Simulation summary

According to r2SCAN meta-GGA, B2 PdAl (Pm-3m, No. 221) (-1% uniaxial strain along [111]) has a calculated band gap of 0.0 eV.
According to r²SCAN+D3(BJ), NbW2S3Te2Se (Cm, No. 8) has a lattice constant a of 13.24 Å, a lattice constant b of 3.374 Å, a lattice constant c of 10.22 Å, a density of 7.651 g/cm³, a mean distance to the nearest neighbour of 2.486 Å and a β of the conventional cell of 122.1 °.
At the r2SCAN meta-GGA level, Rb2Cd2SbBi (P4mm) (on the lattice of Rb2Cd2AsBi) shows a mean distance to the nearest neighbour of 3.184 Å and a mean distance from the Sb site to its 4 nearest neighbours of 2.958 Å.
At the GLLB-SC level, cadmium diarsenide (CdAs2) (I4122, No. 98) (+0.8% biaxial strain in the (100) plane) shows a mean electron effective mass of 0.21 electron masses. When unstrained CdAs2 (I4122) is measured, the electron mass is 0.2 m_e.